Computed values

Formula, Symmetry, Functional, Occupation n_4p per Rb atom, Occupied Rb 4p band center relative to the Fermi level [eV], Occupation n_6d per Pa atom, Occupation n_5f per Pa atom, Occupied Pa 5f band center relative to the Fermi level [eV], Occupation n_6d per U atom
UPa2Rb2Te6, No. 12, r2SCAN+rVV10, 6.0, -12.50, 2.6, 1.8, -0.94, 2.2